Q: What does HSE06 on r2SCAN geometries give for an O atom (bonded to 1 In and 2 Ga at 1.85 to 2.11 Å) in amorphous oxide with a metal composition of In:Ga:Zn = 1:2:1 (quenched sample no. 8, free of defects) (remark: such values missed their lab check; a learned potential made the glass)?
A: The oxygen-17 quadrupolar coupling C_Q is 5.17 MHz.

Q: What does PBE0-D3(BJ)/SMD//B3LYP-D4 give for the aqueous cleavage of the Si-N bond of Si(OH)3-N(SiH3)2 (a cluster model of silicon nitride) by water (helped by acetic acid) (3 further explicit waters, etchant at 1 mol/L, an alternative to the lowest path found, associative path) (remark: this method missed its lab check; ωB97M-V's Si-N barriers are far below those from measured etch rates)?
A: The overall free-energy barrier ΔG‡ (25 °C, largest climb from the reactants or any earlier minimum) is 83.1 kJ/mol.